DFT results

1. Ga4Sb3N (space group Pm-3m, No. 221): PBEsol lowest optical phonon at the zone centre (negative if imaginary) -276.6 cm⁻¹